{"formula": "Er₆Pd₂Pt", "sg": "P6̄2m, #189", "case": "(101̄1) slab", "xc": "r2SCAN+rVV10", "surface energy [J/m2]": 1.4}
{"formula": "Ca₅AlSiSb", "sg": "Ima2, #46", "case": "(210) slab", "xc": "r2SCAN", "surface energy [J/m2]": 0.7}
{"formula": "W₃TeSe₅", "sg": "Cm, #8", "case": "(010) slab", "xc": "r2SCAN+rVV10", "surface energy [J/m2]": 1.5}
{"formula": "AgTaO₃", "sg": "C2/c, #15", "case": "(311̄) slab", "xc": "r2SCAN", "remark": "perhaps lowered by a distortion", "surface energy [J/m2]": 0.8}
{"formula": "ordered Hf₀.₅Ti₀.₅WC₂", "sg": "P3̄m1, #164", "case": "(101̄3) slab", "xc": "r2SCAN", "surface energy [J/m2]": 2.8}
{"formula": "Zr₉S₂", "sg": "I4₁/amd, #141", "case": "(001) slab", "xc": "r2SCAN", "surface energy [J/m2]": 1.5}
{"formula": "ordered In₀.₂₅Al₀.₇₅P", "sg": "P4̄3m, #215", "case": "(331) slab", "xc": "r2SCAN", "remark": "may be polar", "surface energy [J/m2]": 1.2}
{"formula": "ordered SrHf₀.₅Ti₀.₅O₃", "sg": "P2₁/c, #14", "case": "(010) slab", "xc": "r2SCAN", "surface energy [J/m2]": 1.3}
{"formula": "Mn₈CoNiPt₆", "sg": "Cmmm, #65", "case": "(001) slab", "xc": "r2SCAN", "surface energy [J/m2]": 2.0}
{"formula": "Sc₂ZrTaOs₄", "sg": "P4/mmm, #123", "case": "(112) slab", "xc": "r2SCAN", "surface energy [J/m2]": 2.8}
{"formula": "BaNi₂P₄", "sg": "Fddd, #70", "case": "(015) slab, spin-restricted", "xc": "r2SCAN", "surface energy [J/m2]": 0.7}
{"formula": "PdRuIr2Te8", "sg": "P-1", "case": "(011) surface", "xc": "r2SCAN+rVV10", "surface energy [J/m2]": 0.9}
{"formula": "Cu2TaPdTe4", "sg": "P-42m", "case": "(102) surface", "xc": "r2SCAN", "surface energy [J/m2]": 0.5}
{"formula": "ReOs₃Ir₃", "sg": "Pbcm, #57", "case": "(010) slab", "xc": "r2SCAN", "surface energy [J/m2]": 3.3}
{"formula": "ScHf₂Nb₂Hg₂B₈", "sg": "P3̄m1, #164", "case": "(0001) slab", "xc": "r2SCAN", "surface energy [J/m2]": 0.6}
{"formula": "LiLa4Te5", "sg": "I4", "case": "(110) surface", "xc": "r2SCAN+rVV10", "surface energy [J/m2]": 0.7}
{"formula": "KSrCaNF₂", "sg": "P2₁/m, #11", "case": "(102) slab", "xc": "r2SCAN", "surface energy [J/m2]": 0.6}
{"formula": "SrAgSF", "sg": "P4/nmm, #129", "case": "(102) slab", "xc": "r2SCAN+rVV10", "surface energy [J/m2]": 0.7}
{"formula": "HoPt", "sg": "Pnma, #62", "case": "(211) slab", "xc": "r2SCAN", "surface energy [J/m2]": 1.3}
{"formula": "LiPrSiO₄", "sg": "I4̄, #82", "case": "(100) slab", "xc": "r2SCAN", "surface energy [J/m2]": 0.9}
{"formula": "Pd₅Pb₃", "sg": "P2/c, #13", "case": "(210) slab", "xc": "r2SCAN", "remark": "perhaps lowered by a distortion", "surface energy [J/m2]": 0.8}
{"formula": "WRe₃C₂", "sg": "P6̄m2, #187", "case": "(0001) slab", "xc": "r2SCAN", "surface energy [J/m2]": 3.7}
{"formula": "melilite-type Y₂Be₂SiO₇", "case": "(111) slab", "xc": "r2SCAN", "remark": "may be polar", "surface energy [J/m2]": 1.6}
{"formula": "Mg₁₅AlTe₈Se₈", "sg": "Cm, #8", "case": "(111̄) slab", "xc": "r2SCAN", "surface energy [J/m2]": 0.4}
{"formula": "Ba₂PdH₄", "sg": "Pnma, #62", "case": "(210) slab", "xc": "r2SCAN+rVV10", "surface energy [J/m2]": 0.6}
{"formula": "NaZr2N3", "sg": "Immm", "case": "(010) surface", "xc": "PBEsol", "surface energy [J/m2]": 0.9}
{"formula": "TaW₂Pt₂", "sg": "P4/mmm, #123", "case": "(112) slab", "xc": "r2SCAN", "surface energy [J/m2]": 2.5}
{"formula": "MnFe₆Co", "sg": "R3̄m, #166", "case": "(101̄7) slab", "xc": "r2SCAN", "surface energy [J/m2]": 2.4}
{"formula": "Pd₂GaSn₃", "sg": "R3m, #160", "case": "(011̄5) slab", "xc": "r2SCAN", "surface energy [J/m2]": 0.7}
{"formula": "ZnHfN2", "sg": "P3m1", "case": "(01-11) surface", "xc": "r2SCAN", "surface energy [J/m2]": 1.5}
{"formula": "Ti5CoSb2", "sg": "I4/mcm", "case": "(100) surface", "xc": "r2SCAN", "surface energy [J/m2]": 1.2}
{"formula": "LaYO₂F₂", "sg": "R3m, #160", "case": "(0001) slab", "xc": "r2SCAN", "surface energy [J/m2]": 0.5}